TaZr4W5 (P4/mmm) / DFT-HSE06 / bulk modulus B0 182 GPa